DFT results

| crystal | space group | system | method | remark | result |
|---|---|---|---|---|---|
| ZB GaAs | - | substitutional oxygen on the arsenic site neighboring a gallium vacancy defect (O_As–v_Ga), charge -1, spin 1/2, about Cs symmetry, nucleus: As with 3 Ga at 2.43 to 2.47 Å, with the most spin, mean of 2 alike | HSE06 | - | quadrupole coupling eQVzz/h of ⁷⁵As 52.8 MHz; field-gradient asymmetry η 0.34; net spin on the atom (in its Voronoi cell) 0.274 electrons; net s spin on the atom (in its PAW sphere) 0.020 electrons; net p spin on the atom (in its PAW sphere) 0.137 electrons |
| the reaction ZnCl* + H* → Zn* + HCl* on W(110) | - | - | harmonic transition-state theory on r2SCAN+rVV10//rev-vdW-DF2 | the same calculation in rev-vdW-DF2 missed its lab check on barriers; no saddle was found on the path | log10 of the forward rate constant in s⁻¹ (200 °C, per site at unit coverages) -10.7; log10 of the forward rate constant in s⁻¹ (300 °C, per site at unit coverages) -6.0; log10 of the forward rate constant in s⁻¹ (400 °C, per site at unit coverages) -2.7; log10 of the backward rate constant in s⁻¹ (300 °C, per site at unit coverages) 10.9 |
| the reaction CuO(Cp)* → Cu(Cp)* + O* on Cu(111) | - | - | harmonic transition-state theory on RPBE//rev-vdW-DF2 | the saddle has no imaginary mode on a rigid slab | log10 of the forward rate constant in s⁻¹ (200 °C) 10.0; log10 of the forward rate constant in s⁻¹ (300 °C) 10.4; log10 of the forward rate constant in s⁻¹ (400 °C) 10.7; log10 of the backward rate constant in s⁻¹ (300 °C, per site at unit coverages) 7.2 |
| Al(CH3)3 adsorbed on Rh(111) precovered with 3.0 CH3 per nm² | - | 1.01 nm² cell | rev-vdW-DF2 | the search may have missed a lower arrangement of the layer | net Bader charge on the adsorbate 0.76 e; work function change on adsorption 0.10 eV; highest harmonic wavenumber of the adsorbate 3008 cm-1 |
| amorphous Ta2O5 with 4.7×10¹⁴ OH/cm² | - | inhibitor layer of butylphosphonic acid (bound by BuPO3H2 + OH* → PC4H10O3* + H2O), 1.27 nm² supercell, coverage of 0.8 molecules/nm² | r2SCAN+rVV10 | one patch of a glass that a learned potential made; sensitive to the site; the slab has a lower form | fraction of the surface covered by the molecules' van der Waals spheres 0.32; diameter of the widest opening 7.5 Å; mean height of the molecules' top atoms above the surface 1.8 Å |
| an isolated pair of neutral Cl and Pd atoms | - | lowest electronic state found, relative to the separate atoms | scalar-relativistic Hartree-Fock | not checked against measurements | interaction energy (0.25 Å apart) 8348.3 eV; interaction energy (0.3 Å apart) 5553.1 eV; interaction energy (0.35 Å apart) 3845.0 eV; interaction energy (0.4 Å apart) 2677.4 eV; interaction energy (0.45 Å apart) 1920.3 eV; interaction energy (0.5 Å apart) 1415.8 eV |
| clean (111) surface of platinum | - | reaction Mo(PhEt)2 → Mo(PhEt)* + PhEt* (Mo(PhEt)2 = bis(ethylbenzene)molybdenum), surface cell area 1.07 nm² | r2SCAN+rVV10 | this method missed its lab check on barriers; a structure isn't fully relaxed; from a constrained structure, not a true saddle; its electronic state is in doubt | transition-state energy (relative to the separated reactants) -2.96 eV |
| o-phase Hf0.5Zr0.5O2 with W(001) top and bottom electrodes and 6.0 added O per nm² | - | O atom (bonded to 2 Hf at 2.06 to 2.21 Å and 2 Zr at 2.22 to 2.66 Å; 2.1 Å from the defect's centre; 4.0 Å into the orthorhombic Hf0.5Zr0.5O2 from the electrode's outer plane that the polarization points away from) at an O vacancy (3.9 Å into the orthorhombic Hf0.5Zr0.5O2 from the electrode's outer plane that the polarization points away from) in a stack | r2SCAN ΔSCF | atoms' shifts narrowly missed their lab check; one small model of the interface; the stack has a lower, rebuilt form; includes a wider rearrangement of the stack; the shift's zero is unsure by a few tenths of an eV | core-level O 1s binding-energy shift (relative to the mean line 3 to 5.5 Å from the metal in the orthorhombic Hf0.5Zr0.5O2 without the defect) 0.18 eV |
| B1 MgO | - | substitutional titanium on the magnesium site (Ti_Mg), charge +2, atom: Mg with 6 O at 2.05 to 2.15 Å, 3.0 Å from the defect | r2SCAN ΔSCF | such values missed their lab check, which had only other elements; the frozen core may make Mg's shifts 10 to 20% too large | core-level Mg 2p binding-energy shift (relative to the perfect crystal) 0.83 eV; initial-state part of the Mg 2p shift (relative to the perfect crystal) 0.86 eV; final-state (screening) part of the Mg 2p shift (relative to the perfect crystal) -0.03 eV |
| Si3N4 glass | - | reaction Si-N + NH3 → Si-NH2 + H-N of one molecule with one Si-N bond, single typical site: bond length 1.74 Å, Si under attack with 4 N neighbors, departing N with 3 Si neighbors and angles to the bond of 118° and 124° | PBE0-D3(BJ) on r2SCAN+rVV10 geometries | not checked against measurements; a learned potential made the glass; other bonds change too | energy of the molecule beside the bond before it reacts (relative to the free gas and the empty glass) 1.31 eV |
| Hg4Ni | Im-3m, no. 229 | r2SCAN-relaxed structure | LAK + Boltzmann transport with a constant mean free path | the same calculation in r2SCAN missed its lab check | apparent carrier density from the size of the mean Hall coefficient at 295 K 0.828 ×10²² cm⁻³; Hall mobility at 295 K per nm of mean free path 3.01 cm²/(V s) |
| (2×1)-reconstructed Si0.5Ge0.5(100) surface with each dimer atom terminated by one hydrogen atom | - | etch step (*Si)GeH3 + *Si-H → *Si + *Si + GeH4(g) (GeH4 leaving, with a neighbour's H; once the site has reacted with 2 H2), reacting Ge initially has nearest neighbors H at 1.53, 1.53 and 1.54 Å and Si at 2.39 Å and loses its bond to the one at 2.39 Å, 1.22 nm² cell | RPBE//r2SCAN+rVV10 | r2SCAN+rVV10 missed its lab check on barriers; one random arrangement of the alloy | activation barrier 1.88 eV |